DFT results

tetragonal Br₂O₆Sb₄Sr [I4/mmm, no. 139] by r2SCAN+D3(BJ)-ATM -> mean atomic volume 17.9 A^3/atom